Computed values

## free-standing (101) slab of tetragonal (P42/nmc) Hf0.5Zr0.5O2 with 5 cation layers, indices for lattice parameters 3.6, 3.6 and 5.2 Å, cation planes alternately Hf and Zr, ε_biaxial = +3%, pristine surfaces
r2SCAN+rVV10 results
remark: not checked against measurements; it may have no barrier to the lower form; only metastable; the k-mesh can miss a band edge
ionization potential (IP) on the positive-polarization side: 6.87 eV
ionisation energy at the polarisation's negative face: 6.98 eV
electron affinity of the positive polar surface: 2.66 eV
electron affinity χ of the negatively poled surface: 2.77 eV
calculated electronic band gap (counting any surface states): 4.21 eV

## freestanding (110)-oriented ZrO2 thin film 8 cation layers thick, cut from the ferroelectric orthorhombic Pca2_1 phase, bare slab, polar direction along c
r2SCAN+rVV10 results
remark: not checked against measurements; the k-mesh can miss a band edge
ionisation potential averaged over the two faces: 5.83 eV
E_vac − E_CBM averaged over both faces: 1.85 eV
calculated electronic band gap (counting any surface states): 3.98 eV

## freestanding (111)-oriented monoclinic HfO2 (P21/c) thin film with a thickness of 5 cation layers, peroxo groups on both surfaces from 4 additional O per 49 Å² on each
r2SCAN+rVV10 results
remark: the same calculation in HSE06 missed its lab check; the k-mesh can miss a band edge
mean bulk-based ionization potential (IP) of the top and bottom surfaces: 8.46 eV